[r²SCAN] Mo3Co2N (P4132), (211) surface, ending in Mo over 2 Mo: out-of-plane displacement of outer molybdenum atoms (positive away from the slab centre) = -0.22 Å
[r²SCAN] GdYO3 (Pnma): nearest-neighbour Y–O distance = 2.21 Å, nearest-neighbour Gd–O distance = 2.24 Å
[r2SCAN with HSE06 band edges] N-wollastonite (YSiO2N) (C2/c), nitrogen vacancy, at (0.1, 0.34, 0.12), Wyckoff 8f (remark: further charges may be stable; By its imaginary polar vibration the perfect crystal would distort at 0 K, and these numbers are for the undistorted form): transition level ε(+/3+) measured from the VBM = 1.41 eV, transition level ε(+/3+) measured down from the CBM = 4.36 eV, transition level ε(-/+) measured from the VBM = 4.72 eV, transition level ε(-/+) measured down from the CBM = 1.04 eV
[HSE06] HfSiO4 (I41/amd), hydrogen interstitial paired with antisite silicon on the hafnium sublattice (remark: shallow levels aren't counted): most positive stable charge state = 2 e
[r²SCAN] Y3Mg3RhPtCu(10-10) surface (P-6), terminated by YMgCu over Mg and Rh: electron work function = 3.31 eV
[HSE06] SnB4S7(100) surface (Pmn21), terminated by SnS over BS2, from the bulk band edges: ionisation energy = 5.58 eV
[r2SCAN+rVV10] ordered ZnTe0.8Se0.2(10-10) surface (P3m1), terminated by Zn5Te5 over Zn5Te3Se2, from the bulk band edges: ionisation energy = 5.33 eV
[r2SCAN+rVV10] CsSmSiS4(011) surface (P212121), terminated by a half-occupied layer of S over a half-occupied layer of Sm, S, Si, a half-occupied layer of S and S: surface energy γ = 0.41 J/m^2
[r2SCAN+rVV10] Mo(S1−xSex)2 (x = 0.8855) (R3m), random alloy: mixing energy per atom (ΔE_mix) = 0.7 meV/atom, interaction parameter Ω = 0.011 eV per shared site, crystal density = 6.61 g/cm³, V/V_Vegard − 1 = 0.2 %
[r²SCAN] HoPd2Sn (Fm-3m), (111) surface, ending in half a plane of Sn over Pd: surface energy γ = 1.29 J/m^2
[r²SCAN] VAuGa(101) surface (P4/nmm), terminated by Au over V: sphere-integrated magnetisation of the outermost vanadium atoms = 2.07 Bohr magnetons
[r²SCAN] Gd5Ru2O12 (C2/m), neutral gadolinium vacancy, Wyckoff position 4i (0.31, 0, 0.67), Gd-rich limit: formation energy of the unrelaxed defect = 14.25 eV, total moment difference (final − initial) = 6 Bohr magnetons
[r²SCAN] Sr2SnO4(001) surface (P42/ncm), terminated by 2 O over 2 Sr: surface energy γ = 0.84 J/m^2
[r²SCAN] TbAg2Si2(001) surface (I4/mmm), terminated by Si over Tb: electron work function = 4.90 eV
[DD-RSH-CAM] high-pressure clinoenstatite (MgSiO3) (C2/c), Li on Mg's site, site 4e at 0 0.73 0.25 (remark: further charges may be stable): transition level ε(-/0) measured from the VBM = 2.68 eV, transition level ε(-/0) measured down from the CBM = 6.31 eV
[r2SCAN with HSE06 band edges] orthorhombic Cu2ZnSiSe4, phosphorus substitutional on silicon: no. of unpaired electrons for defect charge +1 = 0.00, no. of unpaired electrons for defect charge 0 = 1, no. of unpaired electrons for defect charge -1 = 0.00
[r2SCAN with HSE06 band edges] ordered Hf0.75Ti0.25O2 (P-1), chromium substitutional on hafnium, Wyck. 2i, x/a = 0.22, y/b = 0.79, z/c = 0.77: transition level ε(+/2+) measured from the VBM = 1.07 eV, transition level ε(+/2+) measured down from the CBM = 3.52 eV, transition level ε(0/+) measured from the VBM = 1.47 eV, transition level ε(0/+) measured down from the CBM = 3.12 eV, transition level ε(-/0) measured from the VBM = 2.00 eV, transition level ε(-/0) measured down from the CBM = 2.58 eV
[r²SCAN] TiCuGe2 (P4/nmm), (112) surface, ending in Ge over Ti2Cu2Ge2: surface energy γ = 1.40 J/m^2
[r2SCAN with HSE06 band edges] SrLaGaO4 (I4mm), yttrium substitutional on strontium, optimal growth conditions for forming the defect (remark: further charges may be stable): E_form (EF at midgap) = -0.23 eV
[r2SCAN+rVV10 with HSE06 band edges] LiInSe2 (Pna21), Se vacancy, site 4a at 0.08 0.63 0.38: no. of unpaired electrons for defect charge +2 = 0.00, no. of unpaired electrons for defect charge 0 = 0.00, no. of unpaired electrons for defect charge -1 = 1, no. of unpaired electrons for defect charge -2 = 0.00
[r²SCAN] Ba4Sn3O10(100) surface (I4/mmm), terminated by Ba4Sn3O10 over Ba4Sn3O10: surface energy γ = 1.11 J/m^2
[HSE06] monoclinic ZrO2 (P21/c), chlorine substitutional on oxygen paired with an aluminum substitutional on zirconium: metastable transition level ε(2+/3+) measured from the VBM = 0.28 eV, metastable transition level ε(2+/3+) measured down from the CBM = 4.92 eV, metastable transition level ε(+/2+) measured from the VBM = 0.73 eV, metastable transition level ε(+/2+) measured down from the CBM = 4.48 eV, metastable transition level ε(0/+) measured from the VBM = 0.55 eV, metastable transition level ε(0/+) measured down from the CBM = 4.65 eV
[r2SCAN with HSE06 band edges] WSb2O6 (P-1), antimony vacancy, 2i site, fractional coordinates 0.42, 0.37, 0.33, growth regime where this defect forms most readily: E_form (EF at midgap) = 3.82 eV
[HSE06 on a learned potential's paths] monoclinic ZnSiO3 pyroxene, zinc interstitial migration, ion charge: 2, path: the easiest: migration energy barrier = 0.81 eV